HISS run on β-silicon nitride, point defect Ti_{i}, net spin 2 μB at charge 0 and 1 μB at charge -1, in a metastable form at charge 0 (remark: one charge is never the lowest (negative U); the carrier changes its orbital on the way; such barriers missed their lab check, and real ones can be far lower) finished: Marcus activation energy for electron capture by the defect in charge state 0 = 0.46 eV
HISS + transition-state theory with r2SCAN prefactors run on H interstitial in amorphous In-Ga-Zn-O (In:Ga:Zn = 3:1:2), mean over sites (remark: a learned potential made the glass; not checked against measurements; only 8 of 28 sites gave a value; in r2SCAN it would probably ionise first at some sites; a larger cell would probably lower r2SCAN's barrier at most sites) finished: log10 of the hop rate (s⁻¹) for the lowest-barrier jump of metal-bound H to form a hydroxyl, charge state -1, 100 °C = -5.7, log10 of the hop rate (s⁻¹) for the lowest-barrier jump of metal-bound H to form a hydroxyl, charge state -1, 250 °C = -0.3, log10 of the hop rate (s⁻¹) for the lowest-barrier jump of metal-bound H to form a hydroxyl, charge state -1, 400 °C = 2.8
hybrid DFT (HSE06) run on Fe-doped polar orthorhombic Hf0.5Zr0.5O2 (Pca2₁) with Fe on 6.25% of cation sites and charge-compensating vacancies on 1.56% of O sites, stress-free, one quasi-random Hf15Zr15Fe2O63 cell, single domain, axis 1 the long one and 3 along the polarization as counted from fluorite (remark: not checked against measurements) finished: elastic modulus C44 = 82 GPa, elastic modulus C55 = 70 GPa, elastic modulus C66 = 111 GPa
r2SCAN+rVV10//rev-vdW-DF2 run on Al(CH3)3F* + RhF5* → Al(CH3)2F* + Rh(CH3)F5* on Rh(111) (remark: this method puts whole depositions too far uphill; a bond is so stretched that an adsorbate may be little more than its pieces; a pose with a barely broken bond is lower; the energy of spin polarization is rev-vdW-DF2's; the slab's lower magnetic state isn't used) finished: reaction energy for separately adsorbed reactants and products = -0.75 eV
HSE06 ΔSCF on r2SCAN geometries run on wurtzite aluminum nitride, point defect N_{i}, charge -1, atom: Al with 4 N at 1.75 to 1.90 Å, 1.7 Å from the defect (remark: such values missed their lab check, which had only other elements) finished: binding-energy shift of the Al 2p photoemission peak from its position in the defect-free material = -1.14 eV
RPBE//r2SCAN+rVV10 run on fluorinated (-111)-oriented slab of monoclinic ZrO2 with 18.0 × 10¹⁴ fluorine atoms per cm², ligand transfer F* + AlCl(CH3)2 → Cl* + AlF(CH3)2, which hands Cl to a top Zr atom (originally bonded to 5 F and 3 O), 1.33 nm² cell (remark: not checked against measurements; other bonds change too; the product has a lower form; the starting site has a lower form; the surface is metastable, as it has a lower form) finished: E_rxn, isolated reactants to isolated products = 1.29 eV, desorption energy of the gaseous reaction product = 1.04 eV
r2SCAN+rVV10 with PBEsol's Born charges and ε∞ run on (110)-stacked superlattice of perovskite-structured SrTiO3 and LaAlO3, 2 and 2 cation planes in turn, stress-free, space group P2/m, pseudocubic axes a ≤ b, single domain at 0 K and fixed strain (remark: this method missed its lab check; omits the quantum motion that keeps real SrTiO3 non-polar) finished: average total (electronic + ionic) dielectric constant = 48.4, total (electronic + ionic) out-of-plane dielectric constant = 47.1, total (electronic + ionic) dielectric constant along a = 43.4, total (electronic + ionic) dielectric constant along b = 43.3, static relative permittivity along the c axis = 58.4
r2SCAN on r2SCAN+rVV10 geometries run on bare NiSi(010), in the setting Pnma, whose b is the shortest axis, surface Ni atom (bonded to H and 5 Si, and to Si of the adsorbate; 0.2 Å above the adsorbate-free surface's top heavy atom) beside intact adsorbed trisilylamine, coverage 0.89 per nm² (remark: the thin slab distorts; the surface is metastable, as it has a lower form; partly dissociated, with a bond stretched by over 18%; at best metastable, as a reacted form is lower) finished: ground-state QTAIM charge of Ni = -0.16 e, final-state partial charge on Ni from Bader analysis, including the charge of the core hole = 0.15 e
r2SCAN-D4/SMD//B3LYP-D4 run on H3PO4 attack in water that cleaves the Si–N bond at the SiH-NH corner of a Si4(NH)6 cage (a model of silicon nitride with the other corners H-capped), 3 further explicit waters, etchant at 1 mol/L, direct path with no adduct (remark: this method missed its lab check) finished: ΔG(separated reactants → reactant complex) at 25 °C = -10.8 kJ/mol, ΔG‡ relative to separated reactants (Si–O forming, Si–N breaking, 3 H transfers, 25 °C) = -5.1 kJ/mol, G_rel of the product complex (25 °C, reference: infinitely separated reactants) = -128.6 kJ/mol
RPBE-D3//r2SCAN+rVV10 run on ZrCl4 on freestanding 1L-WS2, coverage 0.72 per nm², intact (remark: not checked against measurements) finished: E_ads (negative for stable adsorption) = -0.52 eV
DFT (r2SCAN) run on amorphous InGaZnO4 with a low mass density of 5.53 g cm⁻³, O atom (of a hydroxyl; neighbours Ga at 1.90 Å (which has 4 O), Ga at 1.97 Å (6 O); H at 1.021 Å; 1.02 Å from the defect) at interstitial H (charge -1; as a hydroxyl; nearest metals Ga at 2.4 Å, Ga at 2.5 Å, Zn at 2.5 Å, Zn at 2.7 Å and In at 2.9 Å) (remark: not checked against measurements; a learned potential made the glass; metals trap two of the electrons, and in HSE06 such forms are almost never as stable as charge +1; includes a lasting rearrangement of the glass; without the cell's charged background, about 0.2 eV higher per unit of positive charge; with the core hole its sign may differ) finished: initial-state oxygen 1s core-electron binding energy minus its mean value in the film without defects = 0.42 eV, initial-state O 1s core-level shift (CLS) from the same atom's binding energy in the pristine structure = 0.89 eV
DFT (PBEsol) run on polar orthorhombic (Pca21) HfO2 with Al on 6.25% of the cation sites and compensating vacancies on 1.56% of the O sites, (111) film at +1% biaxial strain, one quasi-random Hf30Al2O63 cell, lowest unconstrained path found for polarization reversal in 32 formula units (remark: not checked against measurements) finished: switching barrier E_b = 42.0 meV per formula unit
LAK on r2SCAN geometries run on amorphous In-Ga-Zn oxide (In:Ga:Zn = 1:3:6), Ga atom (bonded to 4 O; 3.09 Å from the defect) at interstitial H (charge -1; as H on metal; nearest metals Ga at 1.6 Å, Zn at 1.9 Å, Zn at 2.6 Å, Ga at 2.7 Å and Ga at 3.1 Å) (remark: such values missed their lab check; a learned potential made the glass; usually not the lowest form at this charge; the sign means little, as η is near 1) finished: C_Q (e²qQ/h) of ⁷¹Ga = -9.7 MHz
DFT (r2SCAN) run on amorphous oxide of In and Zn in the atomic ratio 5:1, O atom (bonded to 2 In and 1 Zn; 3.96 Å from the defect) at interstitial H (charge +1; as a hydroxyl; nearest metals In at 2.5 Å, In at 2.6 Å, In at 2.7 Å, In at 2.9 Å and In at 3.0 Å) (remark: such values missed their lab check; a learned potential made the glass; the sign means little, as η is near 1) finished: ¹⁷O QCC (C_Q) = 4.16 MHz, EFG asymmetry parameter η = 0.98
harmonic transition-state theory on RPBE//rev-vdW-DF2 run on SiH3N(CH3)2(ads) → SiH2N(CH3)2(ads) + H(ads) on CoSi2(111) (Si termination, Si precoverage 16.1 nm⁻²), 1.12 nm² cell (remark: may be too fast, as any rise to the separated fragments isn't counted; the reactant is unbound in this method, so this means little) finished: decadic logarithm of the forward rate coefficient in s⁻¹ at 200 °C = 8.5, decadic logarithm of the forward rate coefficient in s⁻¹ at 300 °C = 9.1, decadic logarithm of the forward rate coefficient in s⁻¹ at 400 °C = 9.6
DFT (r2SCAN) run on aluminum (Fm-3m, #225), interstitial N diffusion (remark: this method missed its lab check on diffusivities) finished: migration energy for three-dimensional diffusion excluding zero-point energy = 1.07 eV, 3D migration energy barrier E_m with zero-point correction = 1.03 eV
PBE0-D3(BJ)//ωB97X-D3(BJ) run on the gas-phase ion-pair formation e⁻ + MoO(NH2) → MoO⁺ + NH2⁻ + e⁻ (remark: not checked against measurements; a ground state's spin is unsure) finished: thermodynamic threshold energy at 0 K = 11.00 eV
hybrid DFT (HSE06) run on substitutional Co–S vacancy complex, with Co at the Mo site, in freestanding monolayer 2H-MoS2 (remark: a hybrid suits the metal reservoir poorly; not checked against measurements) finished: formation energy when neutral (from hcp Co, bcc Mo and α-S) = 5.53 eV
hybrid DFT (HSE06) run on Er-doped wurtzite AlN with Er on 33.3% of cation sites, stress-free, one quasi-random Al32Er16N48 cell, single domain (remark: not checked against measurements) finished: elastic modulus C11 = 266 GPa, elastic modulus C12 = 132 GPa, elastic modulus C13 = 123 GPa, elastic modulus C33 = 228 GPa, elastic modulus C44 = 82 GPa
harmonic free energies on r2SCAN+rVV10//rev-vdW-DF2 run on NH3(ads) layer on ZrSi2(021) (Si-term., c < a < b), 0.92 nm² cell (remark: not checked against measurements; rough, and ignores reactions) finished: steady coverage at thermodynamic equilibrium under 10 Pa NH3 at 200 °C = 0.0 per nm², steady coverage at thermodynamic equilibrium under 10 Pa NH3 at 300 °C = 0.0 per nm², steady coverage at thermodynamic equilibrium under 10 Pa NH3 at 400 °C = 0.0 per nm²
LC-ωPBE-D3(BJ)/SMD//B3LYP-D4 run on Si–O bond-breaking reaction between H2O and the organosilicate low-k model compound Si(OSiH3)2(CH3)-OSiH3 in the aqueous phase, 3 further explicit waters, in pure water, associative path (remark: this method missed its lab check; the change with temperature is unreliable) finished: log10 k (Eyring, per bond, k in s⁻¹, 80 °C, pure water) = -5.4, log10 k (Eyring, per bond, k in s⁻¹, 160 °C, pure water) = -3.9
r2SCAN+rVV10 run on amorphous SiO2 with 4.1×10¹⁴ OH/cm², reaction [C2H3O2]* + WCl5 → Cl* + [C2H3O2]WCl4 at a full inhibitor layer of acetic acid (bound by AcOH + OH* → C2H3O2* + H2O; 3.4 per nm²), less one molecule per cell,, 1.45 nm² cell (remark: not checked against measurements; one patch of a glass that a learned potential made; the slab has a lower form) finished: E(adsorbed products) − E(separated reactants) = -0.97 eV, ΔE, separated reactants → separated products = -0.24 eV
DD-RSH-CAM run on GeAsSe (Pnna, #52), point defect P_{i} (remark: a lower state may be missing; the guest may have taken a host atom's site; this method missed its lab check) finished: charge-state transition level (2+/3+) referenced to the VBM = 0.30 eV, charge-state transition level (2+/3+) under the CBM = 2.18 eV, charge-state transition level (1+/2+) referenced to the VBM = 0.65 eV, charge-state transition level (1+/2+) under the CBM = 1.83 eV
r2SCAN+rVV10 run on one W adatom on free-standing graphene with an isolated C vacancy at a biaxial tensile strain of 4%, where it lands, in a periodic sheet of 71 atoms finished: work function on the adatom side of the sheet = 4.03 eV
CCSD(T)//ωB97X-D3(BJ) run on gaseous CHFClBr, name: bromochlorofluoromethane (remark: not checked against measurements; not a one-electron transition, so may not be a spectrum's first strong band) finished: VDE (fragmented anion, loosely held together) = 3.81 eV
PBE0-D3(BJ)//ωB97X-D3(BJ) run on gaseous NiCl2(NCMe), name: (acetonitrile)dichloronickel (remark: not checked against measurements) finished: vertical ionisation energy (VIE) = 9.54 eV, IP_ad = 9.27 eV, EA_v = 1.77 eV, adiabatic EA (anion relaxes to weakly associated fragments) = 2.38 eV, VDE (fragmented anion, loosely held together) = 3.44 eV
ωB97M-V/SMD//B3LYP-D4 with no outer waters run on [Ir(NH3)6]³⁺ complex in water, octahedral, singlet finished: E(HOMO) = -10.114 eV, lowest unoccupied molecular orbital (LUMO) energy (state may be diffuse) = 0.637 eV, implicit-solvent free energy of solvation = -1794.3 kJ/mol, dipole moment relative to the centre of mass = 0.16 D
harmonic transition-state theory on r2SCAN+rVV10//rev-vdW-DF2 run on surface reaction CCH2CHCCCH2CHC(ads) + O(ads) → CCHCH2CCCHCHC(ads) + OH(ads) on Ir(111) (remark: the same calculation in rev-vdW-DF2 missed its lab check on barriers) finished: log10 of the forward reaction rate per site in s⁻¹ at unit coverages and 200 °C = 0.5, log10 of the forward reaction rate per site in s⁻¹ at unit coverages and 300 °C = 2.8, log10 of the forward reaction rate per site in s⁻¹ at unit coverages and 400 °C = 4.3, log10 of the site-normalized backward rate constant in s⁻¹ at unit coverages, 300 °C = 2.8
r2SCAN+rVV10 run on Yb-doped zinc-blende GaN (16.7% of cations replaced), stress-free, one quasi-random Ga40Yb8N48 cell finished: effective coordination number around Ga = 4.0, d_mean(Ga), bond length = 1.958 Å, effective coordination number around Yb = 4.0, d_mean(Yb), bond length = 2.167 Å, effective coordination number around N = 3.8, d_mean(N), bond length = 1.978 Å
DFT (r2SCAN) run on melt-quenched SiO2 thin film on CsCl-type RuAl(110), layer of 39 atoms per nm², mean of 2 samples, 101 Å² surface cell (remark: not checked against measurements; a learned potential made the layer) finished: fraction of reflected electrons with conserved in-plane wavevector = 0.47, interband reflection fraction for electrons = 0.44
PBE0-D3(BJ)//ωB97X-D3(BJ) run on gaseous ReH4⁺, triplet, cation of: rhenium tetrahydride (remark: the singlet is spin-contaminated, so the true gap is probably about twice this) finished: E(singlet) − E(triplet) = 0.51 eV
rev-vdW-DF2//r2SCAN+rVV10 run on α-AlF3(11-20), reaction Al* + 3 F* + 2 SiH4(g) → Al vacancy + AlH2F(g) + 2 SiH3F(g) at a top Al atom (originally bonded to 5 F), 1.39 nm² cell (remark: r2SCAN+rVV10 missed its lab check on which materials etch) finished: ΔE_rxn per atom removed (overall reaction) = 4.61 eV